formula & theory & remark & equilibrium contact angle [°] \\
\hline
Cr(110) on Ta2C(0001) (anti-CdI2 structure) & r2SCAN+rVV10 & - & 54 \\
chromium(110) deposited on palladium silicide (11−21) (Fe2P type) & r2SCAN+rVV10 & - & 73 \\
TiN(001) on B-ended ZrB2(0001) (aluminium diboride structure) & r2SCAN+rVV10 & - & 61 \\
chromium(110) deposited on C-ended ditungsten carbide (110) (ζ-Fe2N type) & r2SCAN+rVV10 & - & 70 \\
gold(001) deposited on nickel germanide (111) (MnP type) & r2SCAN+rVV10 & - & 58 \\
titanium nitride (001) deposited on tantalum disilicide (0001) (C40 type) & r2SCAN+rVV10 & - & 44 \\
Al(111) on Mg-ended MgB2(0001) (aluminium diboride structure) & r2SCAN+rVV10 & - & 32 \\
titanium nitride (001) deposited on magnesium aluminate (001) (spinel type) & r2SCAN+rVV10 & this method failed a lab check: a work of adhesion's change between two substrates & 55 \\
NiAl(110) on TaN-ended Ta2N(−12−11) (ε-Fe2N structure) & r2SCAN+rVV10 & - & 47 \\
zinc(0001) deposited on calcium zirconate (001) (orthorhombic perovskite type) & r2SCAN+rVV10 & this method failed a lab check: a work of adhesion's change between two substrates & 84 \\
zinc(0001) deposited on lanthanum scandate (100) (orthorhombic perovskite type) & r2SCAN+rVV10 & this method failed a lab check: a work of adhesion's change between two substrates & 81 \\
cadmium(0001) deposited on hafnium oxide (101) (tetragonal zirconia structure) & r2SCAN+rVV10 & this method failed a lab check: a work of adhesion's change between two substrates & 95 \\
Sr(111) on ThO2(111) (fluorite structure) & r2SCAN+rVV10 & this method failed a lab check: a work of adhesion's change between two substrates & 59 \\
titanium(0001) deposited on Ga-ended Ti$_{2}$GaC(0001) (211 MAX type) & r2SCAN+rVV10 & this method failed its lab check & 42 \\